Calculated properties

- (010)-oriented Al4CdAs4S surface (space group Imm2): r2SCAN meta-GGA surface energy 0.62 J/m2
- (1-20)-oriented Al11Mn4 surface (space group P-1): r2SCAN meta-GGA surface energy 1.52 J/m2
- RuCu2Ga7 (space group P4/mnc), (111) surface: r2SCAN meta-GGA surface energy 1.03 J/m2
- (11-2)-oriented In7Mg2 surface (space group C2/m): r2SCAN meta-GGA surface energy 0.43 J/m2
- (110)-oriented CuAg2AsSe4 surface (space group I-4): r2SCAN meta-GGA surface energy 0.33 J/m2
- (101)-oriented TbLiO2 surface (space group Pnma): r2SCAN meta-GGA surface energy 1.12 J/m2
- (104)-oriented Re3Ta5 surface (space group P4/mmm): r2SCAN meta-GGA surface energy 3.21 J/m2
- NbRhSi (space group Pnma), (112) surface: r2SCAN meta-GGA surface energy 2.44 J/m2
- Ti4Ir3 (space group P-1), (001) surface: r2SCAN meta-GGA surface energy 2.05 J/m2
- (001)-oriented AgTl3Te2 surface (space group P2_1/c): r2SCAN+rVV10 surface energy 0.39 J/m2
- (100)-oriented PtCd6O8 surface (space group Fm-3m): r2SCAN meta-GGA surface energy 0.93 J/m2
- (311)-oriented Sc2ZnS4 thiospinel surface: r2SCAN+rVV10 surface energy 0.91 J/m2
- (112)-oriented Ga4NiTb surface (space group Cmcm), NM calculation: r2SCAN meta-GGA surface energy 1.09 J/m2
- (010)-oriented SnCu2Se2S surface (space group Cc): r2SCAN meta-GGA surface energy 0.39 J/m2
- C8N2F4 (space group P212121), (102) surface: r2SCAN+rVV10 (remark: perhaps lowered by a distortion) surface energy 0.18 J/m2
- (011)-oriented Ga5Rh6Y3 surface (space group Pmmn): r2SCAN meta-GGA surface energy 1.41 J/m2